| Formula | Symmetry | System | Theory | Remark | Result |
|---|---|---|---|---|---|
| amorphous InGaZnO4 | - | Ga atom (bonded to 5 O; 2.67 Å from the defect) at interstitial H (charge -1; as a hydroxyl; nearest metals Ga at 2.6 Å, Ga at 2.7 Å, In at 2.9 Å, Ga at 3.0 Å and Ga at 3.4 Å) | r2SCAN | not checked against measurements; a learned potential made the glass; metals trap two of the electrons, and in HSE06 such forms are almost never as stable as charge +1; includes a lasting rearrangement of the glass; without the cell's charged background, about 0.2 eV higher per unit of positive charge; with the core hole its sign may differ | Ga 1s binding energy shift in the initial-state approximation, relative to the Ga mean in the pristine film -0.05 eV; initial-state chemical shift of the Ga 1s XPS binding energy from the same atom's defect-free value 0.20 eV |
| tetragonal (P42/nmc) HfO$_{2}$ co-doped with 9.38 at.% La and 9.38 at.% V (cation basis) | - | relaxed lattice parameters and positions (zero stress), one Hf$_{26}$La$_{3}$V$_{3}$O$_{64}$ SQS, no configurational averaging | HSE06 | not checked against measurements; the tetragonal cell is distorted, and is tetragonal only on average | calculated E$_{gap}$ (counting any defect levels) 3.94 eV |
| substitutional Sb at a top-layer Ru site of Al/Ru-terminated RuAl(110) | - | - | rev-vdW-DF2 | this method missed its lab check on pure metals | substitution energy of Sb for Ru (Sb referenced to gas-phase SbH$_{3}$ minus 3/2 H$_{2}$, Ru to solid Ru) -2.37 eV; energy change on moving the impurity to this site from an equivalent site 4.2 Å below the surface -2.65 eV |
| 4H-SiC | P63mc | Mg on Si's site next to Mg on Si's site, 4H polytype, charge +1, spin 5/2, on the hexagonal site of Si and the quasi-cubic site of Si, about Cs symmetry | PBEsol on HSE06 geometries | such values missed their lab check; not a gapped ground state in this method; not corrected for spin contamination; values under 150 MHz may be the supercell's; D's sign means little | spin-spin dipolar zero-field splitting parameter D -202 MHz; magnitude of the spin-spin contribution to the fine-structure parameter E 62 MHz |
| H_i in a-In$_{2}$O$_{3}$ | - | model 4 (180 atoms/cell), Fermi level at E$_{C}$, reservoir ½H$_{2}$ | HISS | a learned potential made the glass; the activation energy is too high, to judge by measurements | E$_{f}$ + E$_{m}$ (lowest formation energy, long-range migration barrier), q = +1 -0.07 eV |
| amorphous In-Ga-Zn-O (In:Ga:Zn = 1:2:1) | - | O atom (bonded to 2 Ga and 1 Zn; 3.48 Å from the defect) at interstitial H (charge -1; as a hydroxyl; nearest metals In at 2.7 Å, In at 2.9 Å, Ga at 3.1 Å, Ga at 3.2 Å and In at 3.2 Å) | HSE06 on r²SCAN geometries | such values missed their lab check; a learned potential made the glass; metals trap two of the electrons, and in HSE06 such forms are almost never as stable as charge +1; includes a lasting rearrangement of the glass | ¹⁷O QCC (C_Q) 5.65 MHz |
| clean AlN(10$\bar{1}$0) surface | - | etch step *AlCl + Cl2(g) → *AlCl-Cl + Cl (on 1 Al), where Cl is shared with Al (Cl2 splitting its Cl-Cl bond; once the site has reacted with 1 Cl2), computational cell spanning 0.93 nm² in the surface plane | RPBE//r²SCAN+rVV10 | not checked against measurements; a higher saddle may lie on the way; a lower path may exist; a spin crossing wasn't calculated; the product is barely a minimum; the saddle covers only a later part of the step; the saddle covers only part of the step | reverse barrier 0.02 eV |
| an N dangling bond (backed by two Si) with S in place of the N near the interface of Si3N4 on the polar faces of GaN | - | 2.5 Å into the amorphous Si3N4 from interface 2, the N face, (000-1), of GaN against Si3N4 | HISS | one site in one model; one charge is only metastable; the glass itself may hold the carrier; the same calculation in HSE06 missed its lab check | energy of the 0/-1 transition level relative to the valence-band edge of GaN 4.89 eV; energy of the 0/-2 transition level relative to the valence-band edge of GaN 4.80 eV; energy of the -1/-2 transition level relative to the valence-band edge of GaN 4.72 eV |
| monoclinic HfO$_{2}$($\bar{1}$11) after chlorination, with terminal and bridging Cl densities of 2.3 and 6.9 per nm² | - | one impact of a neutral 15 eV Ar atom, incident along the normal, aimed at a point 0.1 Å from the highest Hf atom, on a line that passes 0.10 Å from Hf at the top and 1.27 Å from O 1.5 Å below the top, slab at 0 K | r²SCAN molecular dynamics | one trajectory, not a mean | energy of the most energetic Cl recoil in the target 1.57 eV |
| clean TiN(100) | - | surface N atom (bonded to 5 Ti, and to W of the adsorbate; level with the adsorbate-free surface's top heavy atom) beside intact adsorbed WCl5, adsorbed at a surface density of 0.86 × 10¹⁴ per cm² | RPBE ΔSCF on r²SCAN+rVV10 geometries | its lab check passed, but had no case like this | N 1s binding energy (referenced to the Fermi level, calibrated to one measured line) 397.79 eV; ΔBE(N 1s) vs. the substrate peak 0.57 eV |
| slab model of the monoclinic Hf$_{0.5}$Zr$_{0.5}$O$_{2}$ (110) surface (P21/c, free-standing, 8 cation layers) | - | alternating Hf/Zr planes, 1 extra O in peroxide form per face per 38 Å² cell | r²SCAN+rVV10 | not checked against measurements | effective coordination number (ECoN) of cation layer 7 from the higher-vacuum-level surface 6.9; effective coordination number (ECoN) of cation layer 8 from the higher-vacuum-level surface 5.7 |
| single Fe adatom at a densely packed step edge of Nb(110) | - | - | PBEsol | the adatom is metastable, as it's lower once it enters or rearranges the surface | nearest-neighbour distance to Nb at the foot of the step 2.32 Å; Bader charge at the foot of the step -0.54 e; absolute Hirshfeld spin magnetic moment at the base of the step 2.01 Bohr magnetons |
| a-GaZnO (Ga:Zn = 1:5) | - | Zn atom (bonded to 3 O; 3.53 Å from the defect) at an O vacancy holding two H (charge 0; as two H on metals; the missing O was bonded to 4 Zn; nearest metals Zn at 2.0 Å, Zn at 2.1 Å, Zn at 2.4 Å, Zn at 2.8 Å and Zn at 2.9 Å) | r2SCAN | not checked against measurements; a learned potential made the glass; includes a lasting rearrangement of the glass; with the core hole its sign may differ | Zn 1s binding energy shift in the initial-state approximation, relative to the Zn mean in the pristine film 0.90 eV; initial-state chemical shift of the Zn 1s XPS binding energy from the same atom's defect-free value 0.09 eV |
| Zr diffusion in bulk Ir | - | - | r2SCAN | this method missed its lab check | sum of migration energy and any defect formation energy 4.10 eV |
| interstitial H near the a-Y$_{2}$O$_{3}$/a-SiO$_{2}$ interface | - | 5.6 Å into amorphous Y$_{2}$O$_{3}$ from interface 2, bonded to 1 O + 1 Y at charge +1 and to 4 Y at charge -2 | r2SCAN | one site in one model; a metastable level in HSE06; the H stays a proton, with its electrons on the stack's own atoms; the same calculation in HSE06 missed its lab check | thermodynamic charge-state transition energy (+1/0) measured from the valence band top of amorphous Y$_{2}$O$_{3}$ 3.08 eV |
| clean GaN(10$\bar{1}$0) | - | O atom (in C6O5W; bonded to C, and to Ga of the surface; O-C 1.27 Å, O-surface Ga 2.03 Å) of reacted W(CO)6 (split into C6O5W (on Ga and N) and O (on Ga)), adsorbed at a surface density of 1.01 × 10¹⁴ per cm² | HSE06 ΔSCF on r²SCAN+rVV10 geometries | its lab check passed, but had no case like this; other products may be lower | E$_{B}$(O 1s) (adsorbate-free surface E$_{vac}$ = 0, calibrated to one experimental line) 536.65 eV |